{"formula": "delta3-MoN", "case": "+2.4% uniaxial strain along [0001]", "xc": "DFT-PBEsol", "mean density of states in a window of roughly ±0.4 eV centred on E_F [states/eV per atom]": 0.432, "ΔE vs. the undeformed cell [meV atom⁻¹]": 10.88, "applied uniaxial stress (σ > 0 for tension) [GPa]": 15.28}
{"formula": "InB5P6", "sg": "Amm2", "xc": "GFN1-xTB (tight binding)", "mean density of states in a window of roughly ±0.4 eV centred on E_F [states/eV per atom]": 0.121}
{"formula": "ordered TiGe0.5Si1.5", "sg": "P2/c", "case": "-2% biaxial strain in the (001) plane", "xc": "DFT-PBEsol", "mean density of states in a window of roughly ±0.4 eV centred on E_F [states/eV per atom]": 0.360, "ΔE vs. the undeformed cell [meV atom⁻¹]": 13.11, "half-trace of the in-plane stress tensor (compression negative) [GPa]": -7.598}
{"formula": "Cr2FeO4", "sg": "Fd-3m", "xc": "rSCAN", "remark": "doubtful", "mean density of states in a window of roughly ±0.4 eV centred on E_F [states/eV per atom]": 0.384, "spin polarization P close to the Fermi level [%]": 98.95}
{"formula": "Nb3WSe7Te", "sg": "P3m1", "case": "+1.5% biaxial strain in the (0001) plane", "xc": "PBE+SOC", "remark": "doubtful", "mean density of states in a window of roughly ±0.4 eV centred on E_F [states/eV per atom]": 0.584}
{"formula": "Sn5Ge5Si2", "sg": "Cm", "case": "+3.6% shear strain between [100] and [010]", "xc": "PBE+D3(BJ)", "mean density of states in a window of roughly ±0.4 eV centred on E_F [states/eV per atom]": 0.108}
{"formula": "Mg2Pd", "sg": "P6222", "xc": "PW91", "mean density of states in a window of roughly ±0.4 eV centred on E_F [states/eV per atom]": 0.350}
{"formula": "Ti6CN5", "sg": "P2/m", "case": "+1.5% uniaxial strain along [010]", "xc": "DFT-PBEsol", "remark": "doubtful: the average over energy may be far from the value at the Fermi level itself, and can even change the other way", "mean density of states in a window of roughly ±0.4 eV centred on E_F [states/eV per atom]": 0.383}